Zn_6/TiN(111)-Ti (clean surface, Ti-terminated), energetically preferred flat adsorption geometry / DFT (PBEsol) (remark: the slab's magnetism may be an artefact) / shortest Zn-Zn distance in the cluster 2.63 angstrom / minimum distance to surface Ti atoms 2.52 angstrom / overall charge state of the cluster from Bader charge analysis -2.66 e / m_s of the cluster (Hirshfeld, net) 0.0 μ_B / adhesion energy of the cluster to the support, without cluster relaxation energy (positive = attractive) 11.04 eV
the gas-phase dissociation ZnCl2(NCMe) → ZnCl(NCMe) + Cl, NCMe: acetonitrile / ωB97M-V//ωB97X-D3(BJ) (remark: not checked against measurements) / bond cleavage energy at 0 K 4.61 eV
α-cristobalite SiO2(101) with 4.9 single silanols per nm², etch step (*O)3SiF + H2O(g) + H2O(g) → (*O)2SiF(OH) + *OH + H2O(g) (H2O breaking the Si-O back bond, with a second H2O as the proton's relay), 1.63 nm² cell / HSE06-D3(BJ)//r2SCAN+rVV10 with a CCSD(T) cluster correction (remark: r2SCAN+rVV10 missed its lab check on barriers; a better way to the gas may need less) / overall activation energy (maximum energy rise from any state to any later state, desorption included) 1.60 eV
Cu in Fm-3m, under a constant hydrostatic tension of 2 GPa, in tension along [100], other stresses relaxed, stress and strain counted from the hydrostatic state / DFT (r2SCAN) (remark: not checked against measurements; approximate; only a few wavevectors were tested) / Cauchy stress at the first lattice instability (elastic type) 10.0 GPa / nominal tensile strain at the onset of instability 10.0 %
oxygen vacancy in amorphous mixed Ga–Zn oxide, metal ratio Ga:Zn = 1:2 / HSE06 (relaxed in HSE06) (remark: a learned potential made the glass; not checked against measurements) / sample-to-sample standard deviation of the long-range migration barrier out of the deepest site, charge state +2 0.25 eV
non-crystalline silicon oxycarbide containing 9 atom % C but no H (simulation cell Si42C10O64), one triplet O2 molecule, guest in the most stable position of one cell, its centre 3.04 Å from the nearest atom of the empty glass, nearest guest–host pair O–O at 3.04 Å / r2SCAN on r2SCAN+rVV10 geometries (remark: not checked against measurements; the glass is a bond-switching model; the search can miss sites where the gas takes an electron or reacts) / ΔE_sol (free gas → dissolved state, negative if exothermic) -0.10 eV
hydroxylated monoclinic HfO2(-111), with 2.3 terminal OH and 2.3 bridging OH per nm², F atom (bonded to Hf of the surface; accepting an H bond from O; one of 2 alike) of reacted F2 (split into 2 × F (on Hf)), coverage 0.76 per nm² / HSE06 ΔSCF on r2SCAN+rVV10 geometries (remark: not checked against measurements; other products may be lower) / F 1s BE shift (reference: F attached to F in F2 vapor) -7.62 eV
Cu2O(100) slab with 5.6 bridge-bonded OH per nm² (native Cu oxide model), dicarbonyl(cyclopentadienyl)(ethyl)ruthenium adsorbed, supercell area of 1.43 nm² / transition-state theory on HSE06-D3(BJ)//r2SCAN+rVV10 (remark: not checked against measurements) / Arrhenius parameter E_a of molecular desorption at 250 °C 0.81 eV / log10 k_des (k_des in s⁻¹) for desorption of the intact molecule at 150 °C 8.0 / log10 k_des (k_des in s⁻¹) for desorption of the intact molecule at 250 °C 9.9 / log10 k_des (k_des in s⁻¹) for desorption of the intact molecule at 350 °C 11.1 / log10 k_des (k_des in s⁻¹) for desorption of the intact molecule at 450 °C 12.0
Ru(0001) (clean surface), HfCl4 adsorbed on a full inhibitor layer of C6H6 (bound by C6H6 → C6H6*; 2.5 per nm²), supercell area of 1.57 nm² / transition-state theory on r2SCAN+rVV10 (remark: not checked against measurements; with estimated vibrations) / Arrhenius parameter E_a of molecular desorption at 250 °C 0.47 eV / log₁₀ of the Arrhenius prefactor for desorption of the intact molecule, in s⁻¹, at 250 °C 16.5 / log10 k_des (k_des in s⁻¹) for desorption of the intact molecule at 150 °C 10.9 / log10 k_des (k_des in s⁻¹) for desorption of the intact molecule at 250 °C 12.0 / log10 k_des (k_des in s⁻¹) for desorption of the intact molecule at 350 °C 12.7
β-Si3N4(0001) surface with 6.0 NH2 and 6.0 NH groups per nm², surface N atom (bonded to 2 H, and to C of the adsorbate; donating an H bond to N; 0.8 Å above the adsorbate-free surface's top heavy atom) beside reacted CO (turned into CH2NO (with NH2 from the slab, on Si)), adsorption density 0.67 nm⁻² / r2SCAN on r2SCAN+rVV10 geometries (remark: other products may be lower) / Bader effective charge of nitrogen in the ground state -1.33 e / Bader charge of N with the core hole (hole charge included) -1.34 e
pseudomorphic Ag on Os(0001) / DFT (PBEsol) (remark: the same calculation in r2SCAN+rVV10 missed its lab check on wetting) / energy cost per film atom of growing monolayer 1 from strain-free bulk metal (negative when wetting is favoured) -0.33 eV / energy cost per atom of growing monolayer 2 from strain-free bulk metal 0.00 eV / energy cost per atom of growing monolayer 3 from strain-free bulk metal 0.07 eV / formation energy of the first monolayer per unit area, from the bulk metal and the bare substrate -0.82 J m-2 / first-layer binding energy per atom with respect to isolated gas-phase atoms (positive if bound) 3.42 eV / energy of the substrate-capped first monolayer relative to the uncapped overlayer, per film atom 1.70 eV
loss of one O atom from adsorbed MoOI4 to the surface, forming MoI4* and O*, on Si-terminated Mo3Si(110) / r2SCAN+rVV10//rev-vdW-DF2 (remark: this method puts whole depositions too far uphill) / reaction energy with each species adsorbed separately -0.24 eV
amorphous InGaZnO4 of low density (5.24 g/cm³), O atom (bonded to 2 In and 1 Zn; 2.92 Å from the defect) at interstitial H (charge -1; as a hydroxyl; nearest metals Zn at 2.5 Å, In at 2.7 Å, In at 2.9 Å, Zn at 3.0 Å and In at 3.4 Å) / DFT (r2SCAN) (remark: not checked against measurements; a learned potential made the glass; the structure isn't a minimum in HSE06; it may ionize in a larger cell; metals trap two of the electrons, and in HSE06 such forms are almost never as stable as charge +1; without the cell's charged background, about 0.2 eV higher per unit of positive charge; with the core hole its sign may differ) / initial-state chemical shift of the O 1s binding energy from its mean in the defect-free film -0.44 eV / initial-state O 1s core-level shift (CLS) from the same atom's binding energy in the pristine structure -0.26 eV
reaction MoH2Cp2* → MoH2(Cp)* + (Cp)* on Mo(321) / optB88-vdW//rev-vdW-DF2 (remark: this method puts whole depositions too far uphill) / reaction energy with each species adsorbed separately -1.55 eV
NbH on the Si-terminated (10-12) surface of NbSi2 / r2SCAN+rVV10//rev-vdW-DF2 (remark: the same calculation in rev-vdW-DF2 missed its lab check; the surface itself rearranges) / formation energy relative to Nb(s) and H2(g) -0.20 eV
the gas-phase dissociative ionization e⁻ + HfCl(NH2)3 → Hf(NH2)3 + Cl⁺ + 2 e⁻ / ωB97M-V//ωB97X-D3(BJ) (remark: not checked against measurements) / 0 K thermochemical limit for the reaction 18.54 eV
Si(100) 2×1 with both atoms of every dimer bearing one F, etch step (*Si)2(*SiF)Si• + CHF3(g) → (*Si)2(*SiF)SiF + CHF2(g) (the dangling bond taking F from CHF3), cell area 1.18 nm² / rev-vdW-DF2//r2SCAN+rVV10 (remark: r2SCAN+rVV10 missed its lab check on barriers; its electronic state is in doubt; semilocal DFT tends to lower or remove radicals' barriers) / barrier height measured from the adsorbed state 0.77 eV / saddle-point energy relative to the separated reactants 0.53 eV / reverse reaction barrier with the products still adsorbed 0.96 eV / overall energy barrier, desorption included (largest energy rise from any state to any later state) 0.77 eV
nonpolar orthorhombic Pbcn polymorph of ZrO2 at an Sn cation fraction of 37.5%, zero stress, one Zr20Sn12O64 special quasirandom structure (SQS) / DFT (PBEsol) (remark: not checked against measurements) / smallest pseudocubic lattice constant 4.931 angstrom / intermediate pseudocubic lattice constant 5.197 angstrom / longest cell edge in the pseudocubic setting 5.680 angstrom
the aqueous conversion of [In(NO3)(OH)(H2O)4]⁺ (octahedral, singlet, ligand bound by 1 O) to [In(NO3)(OH)(H2O)5]⁺ (pentagonal bipyramidal, singlet, ligand bound by 1 O), balanced by liquid water; ligand, in any protonation state: nitrate / LC-ωPBE-D3(BJ)/SMD//B3LYP-D4 with no outer waters (remark: not checked against measurements) / Gibbs energy change under standard-state conditions at 25 °C 27.4 kJ mol⁻¹
loss of one Cl atom from adsorbed SiCl2I2 to the surface, forming SiClI2* and Cl*, on Si-terminated TiSi2 (C54) (111) / RPBE//rev-vdW-DF2 (remark: not checked against measurements) / reaction energy with each species adsorbed separately -0.66 eV
CH3CHO on the Si-terminated IrSi(011) surface (axes b < a < c) / optB88-vdW//rev-vdW-DF2 (remark: the same calculation in rev-vdW-DF2 missed its lab check on binding energies) / adsorption free energy in the harmonic approximation at 200 °C and 10 Pa -0.23 eV / adsorption free energy in the harmonic approximation at 300 °C and 10 Pa 0.05 eV / adsorption free energy in the harmonic approximation at 400 °C and 10 Pa 0.33 eV
Σ57 (558)[1-10] symmetric tilt grain boundary in bcc Ta / DFT (r2SCAN) (remark: may depend on the cell's size) / nearest-neighbor Ta-Ta distance (shortest) 2.56 angstrom
ClF3 adsorbed on the hydrogen-terminated Si0.5Ge0.5(100) surface with a (2×1) dimer reconstruction and a single H on each dimer atom, adsorbed without dissociation, 0.82/nm² / r2SCAN+rVV10 (remark: one random arrangement of the alloy; at best metastable, as a reacted form is lower in r2SCAN+rVV10) / slab deformation energy 0.18 eV / adsorbate preparation energy 0.39 eV / interaction energy of the deformed adsorbate and surface -1.12 eV / E_c^nl contribution to E_ads -0.19 eV / ΔE_ZPE on adsorption -0.01 eV / ω_max of the adsorbate (harmonic) 615 cm-1
gas-phase reaction SiCl3N(C(CH3)(NCH3))(CH3) → SiCl3N(C(CH3)(N))(CH3) + CH3 / ωB97M-V//PBE0-D3(BJ) (remark: not checked against measurements) / enthalpy of reaction at 298 K 356.1 kJ mol⁻¹